Computed values

Al7As5P2 (Imm2), neutral P_As defect (site 1 of 3), calculated in a cell of 28 atoms / HSE / average nearest-neighbor outward relaxation at the defect site: -0.061 Å / largest displacement magnitude among host-lattice atoms: 0.067 Å
IrSn2Zr6 (P-62m), In_Sn defect, 1 in every 6 substituted / r2SCAN+SOC / DOS within ~0.4 eV of EF: 0.933 states/eV per atom
AgF4Fe (Cmcm), Sn_Fe defect, 1 in every 6 substituted / r²SCAN (remark: not the ground state) / total magnetization of the cell: 24 μ_B / highest spin magnetic moment among all atomic sites: 4.065 μ_B
Fe6Ni2PdPt(110) surface (P4mm), thickness t = 3.7 Å / AM05 (remark: doubtful: it includes the strain energy of another functional's geometry) / surface energy σ: 2.7 J/m^2
CoNbSi (P4/nmm) / MACE-MPA-0 (machine-learned potential) / cell volume per atom: 14 Å³ per atom
Ti8C2N (C2/m) / MACE-MPA-0 (machine-learned potential) / formation energy from the elements: -0.7 eV per atom
α-lead dioxide, Mg_Pb defect, with 12.5% magnesium / SCAN+rVV10 / total magnetization of the cell: 2.031 μ_B / highest spin magnetic moment among all atomic sites: 0.441 μ_B
I2KTl(11-20) surface (R-3m), thickness t = 12.3 Å / HSE / mean nearest-neighbour distance: 3.444 Å / vertical distance between the film's topmost and bottommost nuclei: 9.959 Å / minimum interatomic distance: 3.357 Å
TiRhAs (P-62m), (10-10) surface, 5.6 Å film / HSE / DOS within ~0.2 eV of EF: 0.807 states/eV per atom
IrLa3Pt(110) surface (C2/m), thickness t = 8.2 Å / optB88-vdW (remark: doubtful: it includes the strain energy of another functional's geometry) / surface energy σ: 1.3 J/m^2
AgAlFeGaRh4 (I-4m2) / HSE / DOS within ~0.4 eV of EF: 0.248 states/eV per atom / degree of spin polarisation around EF: -29.25 % / highest spin magnetic moment among all atomic sites: 3.689 μ_B
Al6As5P (C222), Sn_As defect (site 1 of 3), 1 in every 10 substituted / r²SCAN / lattice parameter a: 5.653 Å / b-axis length: 17.25 Å / length of lattice vector c: 5.665 Å / average distance from the dopant site to its 4 nearest neighbors: 2.622 Å / relative change in volume per atom: 2.407 %
InPd2S3 (P-3m1), Sn_In defect, 1 in every 6 substituted / r2SCAN+rVV10 / energy of substitution: 0.5 eV
InPd3 (Pm-3m), vanadium-for-indium substitution, 1 in every 8 substituted / GGA-PBEsol / lattice parameter a: 3.951 Å / average distance from the dopant site to its 12 nearest neighbors: 2.724 Å / relative change in volume per atom: -1.391 %
SiGe (P-6m2), (0001) surface, 19.3 Å film, hydrogen-capped / r²SCAN / E_vac − E_VBM: 4.4 eV
Nb3VO10 (P1) / HSE (remark: doubtful: it includes the strain energy of another functional's geometry) / mixing enthalpy with respect to C2/c Nb2O5 and C2/c V2O5: 10.72 meV atom⁻¹